Within r2SCAN, YHf5In8 (Cm, no. 8) (intermediate pair) is found to have a shortest Y–Y distance of 4.080 Å.
Within r2SCAN, the (010) surface of Na6MgSn2 (C2/m) (10.9 Å film) is found to have a mean nearest-neighbour distance of 3.037 Å, a vertical distance between the film's topmost and bottommost nuclei of 8.507 Å and a minimum nearest-neighbour distance of 2.743 Å.
Within r2SCAN, AgTl2AsSe4 (P1) is found to have a calculated largest gap near EF of 1.413 eV and a calculated E_LUMO − E_HOMO of 1.413 eV.
A (110) slab of Cu8Si (I4/mmm, no. 139) (16.0 Å slab) was studied in PBEsol, where its WF equals 4.64 eV.
A neutral La self-interstitial (La_{i}) in La2Cu6P3 (P31m, no. 157) (33-atom supercell) was studied in r2SCAN, where its displacement d_max of the most displaced host atom equals 0.921 Å.
A (100) slab of Mg5HfAu6 (C2/m, no. 12) (13.9 Å slab) was studied in HSE06, where its WF equals 4.11 eV.
Within r2SCAN, a neutral vacant Ir site (Va_{Ir}) in LaIrIn4 (Pmma, no. 51) (24-atom supercell) is found to have a mean outward displacement of first-shell atoms from the defect site of -0.059 Å and a displacement d_max of the most displaced host atom of 0.345 Å.
Within r2SCAN+rVV10, Al incorporated on the Fe sublattice (Al_{Fe}) (next to 4 Fe and 8 Pd) in Fe3Pd4Ni (C2/m, no. 12) (1 out of 12) is found to have a near-Fermi-level density of states (DOS, window half-width ≈ 0.4 eV) of 0.643 states/eV per atom, an electron spin polarization in an energy window around EF of -61.49 %, a net spin magnetisation per cell of 43.75 μ_B and a maximum atom-resolved spin moment of 3.493 μ_B.
A (010) slab of SrHOBr (C2/m, no. 12) (10.6 Å slab) was studied in PBEsol, where its surface energy σ equals 0.42 J/m2.
Within PBEsol, Sc4PtPd2Zn (C2/m, no. 12) is found to have a mean atomic volume of 17.5 Å³/atom.
A (010) film of VHf3NbC5 (about 9 Å thick (on the ordered crystal's own axes), with Ti for the outermost Nb) was studied in HISS, where its WF equals 4.04 eV.
A (010) slab of MnCoB2 (Pmc21, no. 26) (4.0 Å slab) was studied in HSE06, where its magnetic moment equals 1.00 Bohr magnetons per atom.